| crystal | space group | functional | result |
|---|---|---|---|
| monoclinic CaMgTaN3 | P2_1/m | r2SCAN shifted to the HSE06 gap | refractive index at 589 nm (at 32° from a) 2.76; refractive index at 589 nm (at 33° from c) 2.80; refractive index at 589 nm (along b) 3.19 |
| monoclinic CaAu2F12 | C2 | r2SCAN+rVV10 | electron mass (at 9° from [101]) 3.5 m_e; electron mass (along b) 7.9 m_e; electron mass (at 26° from [10−1]) 15 m_e |